{"compound": "O vacancy near the SiO2/Si0.5Ge0.5(001) interface, Si0.5Ge0.5 coherently strained to Si", "system": "0.9 Å into the Si0.5Ge0.5 from interface 1, total charge 0, reaction: Si-Si + HCl → Si-Cl + H-Si", "method": "HSE06", "remark": "one path at one site in one model; not checked against measurements", "IS energy referenced to the separated reactants, neutral site and gas-phase HCl [eV]": 0.83, "E_TS − E(site⁰) − E(HCl, gas) [eV]": 1.47, "final-state energy, E_FS, with the bare neutral site and HCl in the gas phase as the energy zero [eV]": -0.48}